When Ga incorporated on the C sublattice (Ga_C) in 4H-CSi (4H polytype, hexagonal (h) C site, neutral, 1 unpaired electron, 1e20 defects/cm³) is calculated with HSE06 (partly with r²SCAN force constants) + T-matrix and Boltzmann transport (remark: the same calculation in r2SCAN missed its lab check; leaves out scattering by the defect's spin or reorientation; rough, as its electronic state depends on the k-points), the mean phonon-defect scattering rate at 2 THz (force-constant perturbation only) is 3.5 ns⁻¹, the mean phonon-defect scattering rate at 3 THz (force-constant perturbation only) is 30 ns⁻¹, the mean phonon-defect scattering rate at 4 THz (force-constant perturbation only) is 190 ns⁻¹, the mean phonon-defect scattering rate at 6 THz (force-constant perturbation only) is 160 ns⁻¹, the mean phonon-defect scattering rate at 8 THz (force-constant perturbation only) is 240 ns⁻¹ and the mean phonon-defect scattering rate at 12 THz (force-constant perturbation only) is 120 ns⁻¹.
We ran harmonic transition-state theory on r²SCAN+rVV10//rev-vdW-DF2 on the reaction Co(tmeda)Cl2* → CoCl2* + tmeda* on Si-terminated CoSi2(111) precovered with 5.4 CH3 per nm² (1.49 nm² cell, tmeda: tetramethylethylenediamine) (remark: the same calculation in rev-vdW-DF2 missed its lab check on clean surfaces' barriers; the surface itself rearranges; any barrier to entering the layer is left out; DFT didn't follow the whole path; may be too fast, as any rise to the separated fragments isn't counted) and found that its base-10 logarithm of the reaction probability per incident gas molecule at 300 °C, if not blocked by the layer is 0.0.
We ran rev-vdW-DF2 on the band of the Si-Si stretch of Si bonded to three C and Si (mixed with the motion of the slab's own bonds; one mode per cell) at the reacting site after the step SiMe3(NMe2) → SiMe3* + NMe2* on clean silicon (100) surface with p(2×2) dimer buckling (1.2 nm² cell) (remark: the product may have lower forms) and found that its harmonic vibrational wavenumber ν̃ is 442 cm^-1.
When the first transition state encountered when aqueous F⁻ breaks the Mo-O bond of MoO2(OH)-OMoO2OH (a cluster representing MoO3) (4 further explicit waters, etchant at 1 mol/L, a path on which the metal first binds the new group; at this point: Mo-F forms and H transfer) is calculated with B3LYP-D4/C-PCM, the internuclear distance of the scissile Mo–O bond to the leaving group is 1.864 angstrom, the magnitude of the unstable-mode frequency is 94 cm^-1, the d(Mo–F) of the forming bond is 2.914 angstrom and the angle between the incoming and leaving groups at the reaction center is 73 degrees.
When a bilayer of boron phosphide on WSSe (S-W-Se from the bottom) midway between AbA Ba and AbA Cb stacking (sites lettered from the bottom, anions in capitals, strained to a common lattice) is calculated with DFT-LDA (remark: not checked against measurements), the relative stacking energy (reference: AbA Ba) is -3.91 meV per unit cell, the distance from the top atomic plane of the lower layer to the bottom atomic plane of the upper layer is 3.451 angstrom and the potential step ΔV (upper minus lower vacuum) is 790.9 mV.
We ran HSE06 on r²SCAN geometries on an In atom (bonded to 5 O; 2.74 Å from the defect) at interstitial H (charge +1; as a hydroxyl; nearest metals In at 2.5 Å, Ga at 2.6 Å, Zn at 2.6 Å, In at 2.6 Å and In at 2.7 Å) in amorphous In-Ga-Zn oxide (In:Ga:Zn = 3:1:1) (remark: such values missed their lab check, which had only other elements; a learned potential made the glass) and found that its ¹¹⁵In C_Q is 138 MHz.
When the reaction Ru(dmpd)2* → Ru(CH3C(CH2)CHC(CH2)CH2)(dmpd)* + H* on Ru(10-15) precovered with 5.9 O per nm² (1.69 nm² cell, dmpd: 2,4-dimethylpentadienyl) is calculated with RPBE//rev-vdW-DF2 (remark: the layer rearranges into a higher form than its reference, and a lower one may exist; the search may have missed a lower arrangement of the layer; it binds differently on the clean surface), the ETS(covered) − ETS(clean), both relative to the gas phase is 2.21 eV.
When gaseous Te(tBu) (name: (tert-butyl)tellurium) is calculated with G0W0@ωB97X-D3(BJ)//ωB97X-D3(BJ) (remark: not checked against measurements), the binding energy of occupied level 1, counted from the highest, with levels of like energy grouped is 7.7 eV, the binding energy of occupied level 2, counted from the highest, with levels of like energy grouped is 8.1 eV, the binding energy of occupied level 3, counted from the highest, with levels of like energy grouped is 9.1 eV, the binding energy of occupied level 4, counted from the highest, with levels of like energy grouped is 9.9 eV, the binding energy of occupied level 5, counted from the highest, with levels of like energy grouped is 10.1 eV and the binding energy of occupied level 6, counted from the highest, with levels of like energy grouped is 12.2 eV.